Simulation summary

With r2SCAN on HSE06 geometries, we obtain for F on O's site next to interstitial H in θ-Al2O3 in C2/m (charge -1, spin 1/2, on the O site with 3 Al at a mean 1.83 Å, about C1 symmetry, nucleus: Al with 6 O at 1.79 to 2.03 Å, 3.24 Å from the atom with the most spin) (remark: this charge is never the stable one; the isotropic part lacks core polarization) an isotropic hyperfine parameter a for ²⁷Al of 75.3 MHz and a ²⁷Al anisotropic hyperfine constant b (A∥ = a + 2b) of 2.62 MHz.
Calculations on the complex formed by zirconium replacing aluminum and germanium replacing aluminum in AlN (charge -1, spin 1/2, about Cs symmetry, nucleus: Al with 4 N at 1.85 to 1.90 Å, 3.34 Å from the atom with the most spin, mean of 2 alike) with r2SCAN on HSE06 geometries (remark: the isotropic part lacks core polarization) yield an isotropic hyperfine parameter a for ²⁷Al of 23.1 MHz and a ²⁷Al anisotropic hyperfine constant b (A∥ = a + 2b) of 1.40 MHz.
Calculations on the complex formed by tungsten replacing hafnium and aluminum replacing hafnium in HfZrO$_{4}$ in Pc (polar orthorhombic phase, Hf and Zr in alternate (001) planes, charge -1, spin 1, about C1 symmetry, nucleus: Al with 6 O at 1.89 to 2.13 Å, part of the defect, 3.72 Å from the atom with the most spin) with PBEsol on HSE06 geometries (remark: the isotropic part lacks core polarization) yield an isotropic hyperfine parameter a for ²⁷Al of 5.76 MHz and a ²⁷Al anisotropic hyperfine constant b (A∥ = a + 2b) of 0.57 MHz.
With r2SCAN on HSE06 geometries, we obtain for Al on Ga's site next to Mg on Ga's site in β-Ga2O3 in C2/m (charge +1, spin 1, on the Ga site with 6 O at a mean 2.00 Å and the Ga site with 6 O at a mean 2.00 Å, about C1 symmetry, nucleus: Al with 6 O at 1.88 to 2.00 Å, part of the defect, 4.9 Å from the atom with the most spin) (remark: the isotropic part lacks core polarization) an isotropic hyperfine parameter a for ²⁷Al of -7.87 MHz and a ²⁷Al anisotropic hyperfine constant b (A∥ = a + 2b) of 0.42 MHz.
Calculations on the complex formed by fluorine replacing nitrogen and aluminum replacing gallium in GaN (charge +1, spin 1/2, about Cs symmetry, nucleus: Al with 1 F at 1.81 Å and 3 N at 1.85 to 1.86 Å, part of the defect, 3.56 Å from the atom with the most spin) with HSE06 (remark: this charge is never the stable one; the isotropic part lacks core polarization) yield an isotropic hyperfine parameter a for ²⁷Al of 1.42 MHz and a ²⁷Al anisotropic hyperfine constant b (A∥ = a + 2b) of 1.47 MHz.
With r2SCAN on HSE06 geometries, we obtain for the complex formed by lutetium replacing hafnium and aluminum replacing hafnium in baddeleyite-type HfO$_{2}$ (charge -1, spin 1/2, about C1 symmetry, nucleus: Al with 6 O at 1.85 to 2.16 Å, part of the defect, 1.89 Å from the atom with the most spin) (remark: this charge is never the stable one; the isotropic part lacks core polarization) an isotropic hyperfine parameter a for ²⁷Al of -13.1 MHz and a ²⁷Al anisotropic hyperfine constant b (A∥ = a + 2b) of 0.73 MHz.